First-principles data

Within r2SCAN, Lu3Os [Pnma] is found to have a modulus of rigidity (G) of 37 GPa and a Young's modulus of 96 GPa.
TbCuOS [P4/nmm, tetragonal] was studied in r2SCAN, where its modulus of rigidity (G) equals 45 GPa and its Young's modulus equals 117 GPa.
Ca4RhAu [C2/c] was studied in r2SCAN, where its modulus of rigidity (G) equals 15 GPa and its Young's modulus equals 40 GPa.
aluminum(III) oxide [Pna2_1, orthorhombic] was studied in r2SCAN, where its modulus of rigidity (G) equals 117 GPa and its Young's modulus equals 298 GPa. When Al2O3 (R-3c) is measured, the Young's modulus is 370 GPa (ceramic, 99.5% dense). When Al2O3 (phase not stated) is measured, the shear modulus is 148 GPa (ceramic).